{"formula": "rhombohedral AgAlS2", "sg": "R-3m", "xc": "G0W0+BSE", "589 nm refractive index with excitonic contributions included": 2.744, "measured": "AgAlS2 (chalcopyrite, I-42d): refractive index 2.3"}